* the second intermediate in the aqueous cleavage of the Ge-O bond of Ge(OGeH3)2(OH)-OGeH3 (a cluster model of GeO2) by water, 3 further explicit waters, in pure water, associative path; at this point: adduct: ωB97M-V/SMD//B3LYP-D4 Ge-O Wiberg bond order (bond to the leaving group) 0.33, intrinsic atomic orbital charge on the central Ge 1.70 e, intrinsic atomic orbital charge on the leaving O -0.78 e
* the second transition state in the aqueous cleavage of the Ge-O bond of Ge(OGeH3)(OH)2-OGeH3 (a cluster model of GeO2) by H3PO4, 3 further explicit waters, etchant at 1 mol/L, associative path; at this point: Ge-O breaks: ωB97M-V/SMD//B3LYP-D4 Ge-O Wiberg bond order (bond to the leaving group) 0.12, intrinsic atomic orbital charge on the central Ge 1.76 e, intrinsic atomic orbital charge on the leaving O -0.84 e
* second transition state in the aqueous cleavage of the Ge-O bond of Ge(GeH3)(OH)2-OGeH3 (a cluster model of germanium's native oxide) by HF, 3 further explicit waters, etchant at 1 mol/L, associative path; at this point: 2 H transfers: ωB97M-V/SMD//B3LYP-D4 Ge-O Wiberg bond order (bond to the leaving group) 0.70, intrinsic atomic orbital charge on the central Ge 1.36 e, intrinsic atomic orbital charge on the leaving O -0.91 e
* third transition state in the aqueous cleavage of the Ge-O bond of GeF3-OSi(OH)3 (a cluster model of a silicate of Ge) by H3PO4, 3 further explicit waters, etchant at 1 mol/L, associative path; at this point: Ge-O forms: ωB97M-V/SMD//B3LYP-D4 Ge-O Wiberg bond order (bond to the leaving group) 0.68, intrinsic atomic orbital charge on the central Ge 1.88 e, intrinsic atomic orbital charge on the leaving O -0.98 e, Ge-O Wiberg bond order (forming bond) 0.04